{"compound": "ordered Hg0.5Zn0.5Te", "space_group": "No. 160", "system": "neutral Vac_Zn, 28-atom cell, from the pure elements", "method": "PBE", "E_form [eV]": 2.12}
{"compound": "WMo3S3Se5", "space_group": "No. 156", "system": "Cl_S (site 3 of 3), 1 in 9", "method": "vdW-DF-C09", "remark": "doubtful: it includes the strain energy of another functional's geometry", "ΔE_sub [eV]": 1.12}
{"compound": "ordered MgS0.5Te0.5", "space_group": "No. 8", "method": "PBE", "unit-cell edge length a [Å]": 15.81, "lattice parameter b [Å]": 4.338, "lattice parameter c [Å]": 7.456, "∠(a, c) of the conventional cell [°]": 118.1}
{"compound": "TlIn", "space_group": "No. 166", "system": "(11-20) slab, 10.4 Å film", "method": "revPBE", "average DOS within approximately ±0.2 eV of the Fermi level [states/eV per atom]": 0.670}